Calculated properties

When carbon substituting for silicon at the Σ3 (112)[11̄0] symmetric tilt grain boundary in fluorite CoSi₂ (one segregated atom for every 1.04 nm² of boundary) is calculated with DFT (PBEsol) (remark: not checked against measurements), the segregation energy at the most stable site, relative to a substitutional site in bulk CoSi₂ (negative = favorable segregation) is -0.85 eV. When substitutional Cu on the Si site at the Si-terminated CoSi₂(111)/Ta-terminated WC-type TaN(0001) coincidence interface (on the most loosely packed Si site, 0.86 nm²/solute, 7:12 matched surface cells, rotated 10.9°, TaN strained by -2.2%/-2.2%) is calculated with r2SCAN meta-GGA (remark: not checked against measurements; an idealized interface, with no sites tried inside the TaN), the E_seg relative to a substitutional site in bulk CoSi₂ (negative if bound) is 0.33 eV.